Calculated properties

When Sn_Al (11-fold site) in Al₃Pt₂ in P3̄m1 (1 out of 27) is calculated with r²SCAN+rVV10, the energy of substitution is 1.37 eV.

When Pb_Ti in alpha-titanium sesquioxide (1 out of 16) is calculated with HSE06 hybrid DFT (remark: doubtful: it includes the strain energy of another functional's geometry), the energy of substitution is 6.18 eV.

When Te_Sb (site 2 of 2) in Ba₃OSb₂ in Pbam (1 out of 16) is calculated with HSE06 hybrid DFT, the energy of substitution is -0.58 eV.

When P_O in scandium oxide fluoride in P4₁2₁2 (1 out of 16) is calculated with r2SCAN meta-GGA, the energy of substitution is 7.71 eV.

When Pb_Ru in Ca₂O₇Ru₂ in I4₁/amd (1 out of 8) is calculated with DFT (PBEsol), the energy of substitution is 1.66 eV.

We ran AM05 on Ge_B in BCa₃O₃P in P6₃/mmc (1 out of 6) (remark: doubtful: it includes the strain energy of another functional's geometry) and found that its energy of substitution is 4.46 eV.

We ran HSE06 hybrid DFT on Pd substituting for Ca in CaSnO3 in R-3 (1 in 6) and found that its energy of substitution is 6.50 eV.

We ran HSE06 hybrid DFT on Mg_Na in sodium hexafluorostannate(IV) in P3̄1m (1 out of 6) (remark: doubtful: it includes the strain energy of another functional's geometry) and found that its energy of substitution is 0.82 eV.

When As_Sb (site 8 of 8) in Ga₇InSb₈ in Cm (1 out of 24) is calculated with r²SCAN+SOC (remark: doubtful: it includes the strain energy of another functional's geometry), the energy of substitution is -0.25 eV.

When Au substituting for Co in CoTe in P4/nmm (1 in 16) is calculated with r²SCAN+rVV10, the energy of substitution is 0.55 eV.

When Ir_Hf (10-fold site) in Hf₃Te₂ in I4/mmm (1 out of 15) is calculated with r2SCAN meta-GGA (remark: doubtful: it includes the strain energy of another functional's geometry), the energy of substitution is 0.33 eV.

When Ni substituting for Pt (next to 5 Ag and 3 Pt) in Sr2Pt5Ag5 in Pmmm (1 in 10) is calculated with HSE06 hybrid DFT (remark: doubtful: it includes the strain energy of another functional's geometry), the energy of substitution is 1.08 eV.

We ran DFT (PBEsol) on N_C in C₂Ta₂Ti in C2/c (1 out of 12) and found that its energy of substitution is -1.52 eV.

We ran r²SCAN+rVV10 on B substituting for Zn in ZnGeO3 in Pnma (1 in 8) and found that its energy of substitution is 1.42 eV.

When Mg substituting for Al in InGaAl2N4 in I-42m (1 in 8) is calculated with r2SCAN meta-GGA, the energy of substitution is 3.18 eV.

We ran DFT (PBEsol) on Ca_Ni in Cu3Au-type InNi₃ (1 out of 24) and found that its energy of substitution is 0.92 eV.